At the rev-vdW-DF2 level, SiH3F surface species on a Mo5Si3(110) slab with silicon termination shows a ΔE_ZPE upon adsorption of 0 eV, an adsorbate net charge from Bader charge analysis of -0.37 e, a change in work function due to adsorption of one adsorbate per 1.01 nm² of 0.07 eV and a highest unscaled harmonic adsorbate frequency ω_max of 2149 cm^-1. According to r2SCAN+rVV10, Ag on Mo's site in free-standing monolayer 2H-MoS2 has a favoured charge state q for EF in the middle of the gap of 0.00 e. According to HSE06 on r2SCAN geometries, an O atom (bonded to 1 Ga and 2 Zn; 2.79 Å from the defect) at an O vacancy holding one H (charge +1; as H on metal; the missing O was bonded to 1 In, 1 Ga and 2 Zn; nearest metals Ga at 1.9 Å, In at 2.2 Å, Zn at 2.3 Å, Zn at 2.5 Å and Zn at 3.6 Å) in InGaZnO4 (amorphous, quench rate = 270 K/ps) (remark: such values missed their lab check; a learned potential made the glass; includes a lasting rearrangement of the glass; the sign means little, as η is near 1) has a NQCC C_Q for ¹⁷O of -5.18 MHz. According to DD-RSH-CAM, an yttrium-for-germanium substitution (Y_Ge) in rutile GeO2 (remark: this charge state isn't settled) has a distance between Y and its nearest neighbor O in the +1 charge state of 2.02 Å, an Y off-site displacement, q = +1 of 0.53 Å, a distance between Y and its nearest neighbor O in the 0 charge state of 2.04 Å, an Y off-site displacement, q = 0 of 0.28 Å, a distance between Y and its nearest neighbor O in the -1 charge state of 2.11 Å and an Y off-site displacement, q = -1 of 0.09 Å. At the r2SCAN+rVV10 on rev-vdW-DF2 geometries level, an ordered monolayer of the aminosilane C6H17NSi (O-H* + R-SiMe2(NMe2) → O-SiMe2R* + HNMe2, R = ethyl) on (0001) face of α-quartz (SiO2) carrying 9.7 geminal silanol groups per square nanometre (1.95 molecules per nm², 2 per cell) (remark: this kind of calculation missed its lab check; such changes were mostly too negative) shows a work function change upon coating (vacuum level shift, no band bending) of -0.97 eV. At the rev-vdW-DF2 level, the band of the antisymmetric Si-Cl stretch of Cl bonded to Si (2 modes per cell) at the reacting site after the step SiHCl3(g) → SiCl3* + H* (at the two atoms of one dimer (bare Si and bare Si)) on adsorbate-free Si(001)-(2x1) (2.4 nm² cell) (remark: the product may have lower forms) shows an intensity-weighted harmonic frequency ΣI_iω_i/ΣI_i of 538 cm^-1. According to r2SCAN+rVV10, the reaction RuO4 → RuO3* + O* at a full inhibitor layer of 1,2,4-triazole (bound by triazole → C2H2N3* + ½ H2; 5.6 per nm²), less one molecule per cell, on clean (100)-oriented TiN surface (1.78 nm² cell) (remark: not checked against measurements) has a ΔE_rxn (separated reactants → adsorbed products) of -5.09 eV. According to r2SCAN meta-GGA, wurtzite AlN containing 16.7 at.% yttrium relative to total cations ((0001) film at +1% biaxial strain, one quasi-random Al40Y8N48 cell, uniform polarization reversal through the layered hexagonal structure) has a half of the polarisation reversal 2P_s along the c-axis of 114.9 μC/cm2.